Computed values

With HSE06-D3(BJ)//r2SCAN+rVV10, we obtain for the reaction O-H* + BCl3 → O-BCl2* + HCl (first ligand exchange) on hydroxylated w-ZnO(0001) with 5.6 bridging OH nm⁻² (in-plane supercell area of 1.08 nm²) (remark: r2SCAN+rVV10 missed its lab check on barriers; a barrierless path may exist; a higher saddle may lie on the way; other bonds change too; the polar slab has an unscreened field; the saddle may be that of another motion) an E$_a$ from an intermediate of 1.77 eV, a transition-state energy relative to the separated reactants of -2.04 eV, an E$_a$,rev from an intermediate of 1.39 eV and an effective activation barrier E$_{eff}$ (maximum height of any state above any preceding state, desorption included) of 2.24 eV.
Calculations on PtO(cod) adsorbed on Pt(111) (cod: 1,5-cyclooctadiene) with rev-vdW-DF2 yield a q$_{Bader}$(ads) of 0.01 e, a change in work function due to adsorption of one adsorbate per 1.69 nm² of -1.32 eV and a highest-frequency harmonic mode of the adsorbate of 3051 cm^-1.
Calculations on an O vacancy with added NH near the interface of amorphous HfO$_2$ on amorphous In$_2$O$_3$ (z = 0.6 Å into amorphous In$_2$O$_3$, with z = 0 at interface 1) with DFT (r2SCAN) (remark: one site in one model; a metastable level in HSE06; the glass itself may hold the carrier; the passivant doesn't stay bonded at the defect; the defect moves or rebonds away from this site; includes a wider rearrangement of the stack; the same calculation in HSE06 missed its lab check) yield a thermodynamic charge-state transition energy (+5/+4) measured from the valence band top of amorphous In$_2$O$_3$ of 0.87 eV and a thermodynamic charge-state transition energy (+4/+3) measured from the valence band top of amorphous In$_2$O$_3$ of 0.88 eV.
With r2SCAN on HSE06 geometries, we obtain for iridium on the indium site ($\mathrm{Ir_{In}}$) in c-indium sesquioxide (charge +3, spin 3/2, on the In site with 6 O at a mean 2.18 Å, about S6 symmetry, nucleus: O with 4 In at 2.09 to 2.29 Å, 4.02 Å from the atom with the most spin, mean of 6 alike) an electric quadrupole interaction constant eQV_zz/h of O-17 of -1.66 MHz and a spin density integrated over the atom's Voronoi cell of 0.044 electrons.